Simulation summary

When dissociative electron attachment to gas-phase Hf(NH2)4 forming NH2⁻ and Hf(NH2)3 is calculated with B2GP-PLYP-D3(BJ)//ωB97X-D3(BJ) (remark: not checked against measurements), the thermochemical threshold at 0 K is 3.95 eV.
We ran ωB97M-V//ωB97X-D3(BJ) on the gas-phase ion-pair formation e⁻ + Hf(NH2)(NMe2) → Hf(NMe2)⁺ + NH2⁻ + e⁻ (remark: not checked against measurements) and found that its thermochemical threshold at 0 K is 9.64 eV.
We ran r2SCAN-D4//ωB97X-D3(BJ) on the electron-induced dipolar dissociation of gaseous GeHF3 into F⁻ and GeHF2⁺ (remark: not checked against measurements) and found that its thermochemical threshold at 0 K is 11.17 eV.
We ran CCSD(T)//ωB97X-D3(BJ) on the gas-phase dissociative ionization e⁻ + ZnMe(nPr) → Zn(nPr)⁺ + CH3 + 2 e⁻ (remark: not checked against measurements) and found that its thermochemical threshold at 0 K is 9.98 eV.
We ran ωB97M-V//ωB97X-D3(BJ) on the gas-phase dissociative electron attachment e⁻ + WO2(NEtMe)2 → WO(NEtMe)2⁻ + O (remark: not checked against measurements) and found that its thermochemical threshold at 0 K is 6.71 eV.
When the gas-phase dissociative ionization e⁻ + SnMeF → SnF + CH3⁺ + 2 e⁻ is calculated with r2SCAN-D4//ωB97X-D3(BJ) (remark: not checked against measurements), the thermochemical threshold at 0 K is 12.39 eV.
We ran r2SCAN-D4//ωB97X-D3(BJ) on the gas-phase dissociative ionization e⁻ + SnMe3Et → SnMe3 + C2H5⁺ + 2 e⁻ (remark: not checked against measurements) and found that its thermochemical threshold at 0 K is 10.76 eV.
When the gas-phase electron-impact dissociative ionization HfH2Cl2 + e⁻ → H⁺ + HfHCl2 + 2e⁻ is calculated with r2SCAN-D4//ωB97X-D3(BJ) (remark: not checked against measurements), the thermochemical threshold at 0 K is 16.81 eV.